DFT results

## AlAu [P4/nmm], neutral C interstitial, 32-atom cell, Al-rich growth conditions
N12 results
remark: doubtful: it includes the strain energy of another functional's geometry
E_f: 3.1 eV

## Mg4As3 [I-43d], neutral Mg interstitial, 56-atom cell, Mg-rich
r2SCAN+rVV10 results
remark: doubtful: it includes the strain energy of another functional's geometry
E_f: 0.1 eV

## Ga4IrLa2Rh3 [P-4m2], neutral N interstitial, 30-atom simulation cell, with respect to the elemental phases
r2SCAN+SOC results
remark: doubtful: it includes the strain energy of another functional's geometry
E_f: 0.1 eV

## CdS3TeZn3 [R3m], neutral antisite Te on the Zn sublattice, 32-atom simulation cell, with respect to the elemental phases
r2SCAN meta-GGA results
E_f: 3.6 eV